DFT results

Y2GeCl2 (space group R-3m)
functional: r2SCAN+D3(BJ)
volume: 26.2 A^3/atom

potassium tantalum niobium oxide (K4Ta3NbO12) (space group Im-3m, No. 229), +1% (111) biaxial strain
functional: HSE06
lattice parameter along the a axis: 8.005 angstrom
mass density: 6.373 g/cm^3
mean nearest-neighbour (NN) spacing: 2.163 angstrom
smallest first-neighbour distance of oxygen: 1.999 angstrom
largest O–ligand distance in the first coordination shell: 2.004 angstrom
strain component in the direction normal to (111): -0.760 %